GGA-PBEsol run on MnSb2F12, Sn-for-Sb substitution (SnSb) in a sheet, Sn doping level: 16.7% (remark: doubtful) finished: electron affinity (EA) = 8.3 eV
GGA-PBEsol run on HgGeBr6, sheet finished: electron affinity (EA) = 5.3 eV
MACE-MPA-0 (machine-learned potential) run on HfSiN2O in Cm, No. 8 finished: B0 = 96 GPa
GGA-PBEsol run on Ti2CGe MAX phase in P63/mmc, neutral Ge vacancy, 32-atom cell finished: D(E) averaged from about 0.4 eV below to about 0.4 eV above EF = 0.475 states/eV per atom
GGA-PBEsol run on Mg6CuSb in Amm2, neutral Cu vacancy, 32-atom cell finished: D(E) averaged from about 0.4 eV below to about 0.4 eV above EF = 0.374 states/eV per atom
LDA run on ZrVS4 in P-6m2, No. 187, As-for-S substitution (As_S) (next to 3 Zr), +1% (0001) epitaxial strain, dopant fraction 1/16 finished: D(E) averaged from about 0.4 eV below to about 0.4 eV above EF = 0.648 states/eV per atom, degree of spin polarisation around EF = -6.52 %, total magnetic moment per cell = 1.411 μ_B, largest local magnetic moment (spin contribution) = 0.419 μ_B
LDA run on Nb2CN in P-3m1, No. 164, (10-10) face, t_film = 10.4 Å finished: D(E) averaged from about 0.2 eV below to about 0.2 eV above EF = 0.386 states/eV per atom
GGA-PBEsol run on L10 TiGa in P4/mmm, No. 123, neutral O interstitial (O_i), supercell size: 32 atoms finished: maximum host-atom displacement = 0.230 Å
GGA-PBEsol run on GaAl3P2As2 in P1, neutral Al-on-Ga antisite, 32-atom cell, from the pure elements finished: defect formation enthalpy ΔHf = -0.3 eV
LDA run on ordered ZnS0.5Se0.5 in P3m1, No. 156, Cl-for-Se substitution (ClSe) (site 2 of 2), on 1 of 8 sublattice sites (remark: doubtful: it includes the strain energy of another functional's geometry) finished: ΔE_sub = 1.1 eV
GGA-PBE run on sphalerite (zinc sulfide), neutral S monovacancy (VS), supercell size: 32 atoms finished: average outward displacement of the defect's nearest neighbors = -0.248 Å, maximum host-atom displacement = 0.470 Å
PET-OMat-S (machine-learned potential) run on Mo2Cr in I4/mmm, No. 139, (110) face, t_film = 6.5 Å finished: surface energy γ = 2.8 J m-2
GGA-PBE run on WGeSn in C2/m finished: D(E) averaged from about 0.2 eV below to about 0.2 eV above EF = 0.338 states/eV per atom
PBE+rVV10L run on LaB12 in Fm-3m, (001) surface, 11.4 Å film (remark: doubtful: it includes the strain energy of another functional's geometry) finished: surface energy γ = 3.5 J m-2
GGA-PBE run on Al2CS in R3m, No. 160, (11-20) face, t_film = 10.2 Å finished: D(E) averaged from about 0.2 eV below to about 0.2 eV above EF = 0.242 states/eV per atom
GGA-PBE run on ordered Hf0.5Zr0.5O2 in Pmmn, No. 59, (010) face, t_film = 5.4 Å finished: surface energy γ = 1.6 J m-2
LDA run on Sc2Ge2S5 in P-3m1, No. 164 finished: theoretical electronic band gap = 0.9 eV
PBE+D3(BJ) run on indium monoselenide (InSe) in R3m, No. 160, sheet, 2 ML finished: ionisation energy = 5.6 eV
GGA-PBE run on TaW2Mo2N5 in P3m1, No. 156, C-for-N substitution (CN) (next to 3 Mo and 3 W), on 1 of 20 sublattice sites finished: ΔE_sub = -0.5 eV
GGA-PBEsol run on GeSiO4 in C2221, (110) surface, 15.0 Å film finished: theoretical electronic band gap = 4.0 eV
HSE06@PBE run on In2AlSb3 in P3m1, (11-20) surface, 9.1 Å film finished: ionisation energy = 5.0 eV
PET-OMat-S (machine-learned potential) run on YScAlN3 in P3m1, No. 156 finished: B0 = 186 GPa
LDA run on β-gallium(II) sulfide in P6_3/mmc, No. 194, sheet, 2 ML (remark: doubtful) finished: CBM effective mass = 0.20 mₑ
revPBE+D3(BJ) run on Cs2PbSnIBr5 in Pmmm (remark: doubtful: the cell and its end members may not have kept one structure) finished: mixing enthalpy with respect to P4/mmm Cs2PbSnBr6 and P4/mmm Cs2PbSnI6 = 14.11 meV atom⁻¹
GGA-PBE run on LiSc in P4/mmm, No. 123 (remark: doubtful: the cell and its end members may not have kept one structure) finished: alloy formation energy referenced to the Fm-3m phases of scandium and lithium = 230.8 meV atom⁻¹
GGA-PBE run on ordered Si1.5Ge0.5C in C222_1, No. 20 finished: CBM effective mass = 0.24 mₑ
HSE06+D3(BJ) run on indium arsenide (InAs) in P3m1, No. 156 finished: theoretical maximum gap around the Fermi energy = 0.605 eV, theoretical energy separation between the highest filled and lowest empty states = 0.605 eV [measured: InAs (cubic, F-43m): band gap 0.35 eV (293 K)]
LDA run on CaMgS2 in R-3m, No. 166, (10-10) face, t_film = 5.6 Å finished: electron affinity (EA) = 2.4 eV
PW91 run on B3As2Sb in P3m1, (11-20) surface, 5.2 Å film finished: WF = 5.2 eV
LDA+U run on CuCrGe2O6 in R3, No. 146 finished: largest local magnetic moment (spin contribution) = 2.987 μ_B
rSCAN run on lead fluoride (PbF2) in Fm-3m, No. 225 (remark: doubtful: it includes the strain energy of another functional's geometry) finished: formation energy = -2.6 eV/atom [measured: formation enthalpy -675.99 kJ/mol, or -2.3354 eV/atom (beta, 298.15 K)]
GGA-PBEsol run on HfTaC2 in R-3m, No. 166 finished: D(E) averaged from about 0.2 eV below to about 0.2 eV above EF = 0.277 states/eV per atom, Fermi-surface average of vF = 7.454 10⁵ m/s